Calculated properties

Within RPBE//rev-vdW-DF2, SiHCl adsorbate on the silicon-terminated (111) face of TiSi2 in the C54 structure (remark: the same calculation in rev-vdW-DF2 missed its lab check; some starts fell apart, so it may be short-lived) is found to have a formation energy (against SiH4(g), HCl(g) and H2(g)) of -0.80 eV.
orthorhombic Pca2_1 Hf0.5Zr0.5O2 with Gd and Sc on 6.25% and 6.25% of the cation sites and compensating V_O on 3.12% of the O sites (stress-free, one Hf14Zr14Gd2Sc2O62 SQS, most favourable unconstrained ferroelectric reversal path identified in a cell of 32 f.u.) was studied in r2SCAN+rVV10 (remark: the polar phase is strongly distorted; 4f levels left out), where its volume per cation site (at the transition state) equals 34.00 Å³ and its calculated band gap (at the transition state) equals 4.2 eV.